Calculated properties

Sb substituting for Cr in a sheet of CrMn2O6 (1 in 4) was studied in PBE (remark: doubtful), where its ΔE_sub equals 1.13 eV.

A substitutional P impurity at the C site in rhombohedral ZrTaC2 in No. 166 (substitution level 1/14) was studied in PBEsol, where its ΔE_sub equals 1.04 eV.

Within LDA, a substitutional Bi impurity at the Mo site (site 2 of 3) in orthorhombic ordered W0.25Mo0.75Se2 in No. 25 (substitution level 1/6) (remark: doubtful: it includes the strain energy of another functional's geometry) is found to have a ΔE_sub of 5.51 eV.

Within PBEsol, a substitutional Ba impurity at the Cs site in B1 CsF (substitution level 1/16) is found to have a ΔE_sub of 0.21 eV.

A substitutional Sn impurity at the Ga site (site 2 of 2) in rhombohedral ScGa2AlO6 in No. 146 (substitution level 1/8) was studied in PET-OMat-S (machine-learned potential), where its ΔE_sub equals 1.72 eV.

Within PET-OMat-S (machine-learned potential), a substitutional Ti impurity at the Hf site in trigonal HfTaNbC3 in No. 164 (substitution level 1/6) is found to have a ΔE_sub of 0.39 eV.

A substitutional Ga impurity at the In site in rhombohedral ScInO3 in No. 161 (substitution level 1/8) was studied in SCAN (remark: doubtful: it includes the strain energy of another functional's geometry), where its ΔE_sub equals -0.25 eV.

Within MACE-MPA-0 (machine-learned potential), a substitutional Mg impurity at the Ga site (site 2 of 4) in trigonal InGa2N3 in No. 156 (substitution level 1/12) is found to have a ΔE_sub of -0.30 eV.